Calculated properties

According to HISS, Mo2As3 (C2/m) has a volume of 16.9 Å³/atom.
At the r2SCAN+SOC level, HfAlC2 (P4/mmm, #123) shows a volume of 11.4 Å³/atom.